DFT results

Pb2TiBiSe6 [R-3], -2% biaxial strain in the (0001) plane by HSE06 => calculated band gap 0.00 eV
HfTaO4 [No. 129], at 5 gigapascals by r2SCAN => a 3.533 Å, unit-cell edge length c 9.885 Å, mass per unit volume 11.40 g/cm³, mean distance to the closest neighbouring atom 2.152 Å, d_min(O–first shell) 2.146 Å, longest center-to-vertex distance in the O coordination polyhedron 2.506 Å